211 MAX phase Zr$_{2}$AlC, neutral vacant Al site, 32-atom cell by GGA-PBEsol → density of states within about 0.4 eV of the Fermi level 0.469 states/eV per atom
moganite (silica), (001) slab, 10.3 Å film by TPSS (remark: doubtful: it includes the strain energy of another functional's geometry) → surface energy 2.20 J/m² [observed: SiO2 (amorphous): mean surface energy 0.259 J/m² (296 K, heat of solution)]
titanium ditelluride (space group R3m), two-dimensional structure, 2 layers by PBE+SOC → density of states within about 0.2 eV of the Fermi level 0.484 states/eV per atom
EuZn$_{2}$P$_{2}$ (space group P$\bar{3}$m1) by GGA-PBEsol → energy of formation -0.77 eV per atom